Within r2SCAN meta-GGA, orthorhombic ZnV3 [Cmmm, no. 65] (remark: the magnetic order is undecided) is found to have a maximum magnetic moment on an individual atom of 0.56 Bohr magnetons, a net magnetization of 0.00 T, an absolute DOS spin polarization at EF of 0.00 % and an E(lowest non-FM order) − E(FM) of -1 meV per magnetic atom. tetragonal AlPd6V [P4/mmm, no. 123] was studied in r2SCAN meta-GGA, where its maximum magnetic moment on an individual atom equals 1.59 Bohr magnetons, its net magnetization equals 0.00 T, its absolute DOS spin polarization at EF equals 0.00 % and its E(lowest non-FM order) − E(FM) equals -29 meV per magnetic atom.